DFT results

- KNaSnF6 (space group P312, #149), on the lattice of KNaTiF6: r²SCAN (remark: without LO-TO splitting) maximum zone-center phonon frequency (no LO-TO splitting) 571 cm^-1
- hexagonal close-packed Ti: r²SCAN average DOS within approximately ±0.2 eV of the Fermi level 0.940 states/eV per atom, average electron speed at the Fermi level 2.967 10⁵ m/s, G_Hill 52.55 GPa, Hill-averaged Young's modulus 137.1 GPa, elastic stiffness coefficient c11 187.6 GPa, elastic stiffness coefficient c12 89.14 GPa; vs lab value: shear modulus = 45.6 GPa (α (hcp), 293 K), Young's modulus = 107 GPa (in tension), C11 = 163 GPa (hexagonal, single crystal), C12 = 92 GPa (α, hexagonal close-packed, single crystal, 298 K, adiabatic)